[r2SCAN with HSE06 band edges] NiSi₂/Si(001) Schottky contact, with C segregated at the interface (remark: this method failed its lab check): Schottky barrier to the conduction band = 0.36 eV, Schottky barrier to the valence band = 0.76 eV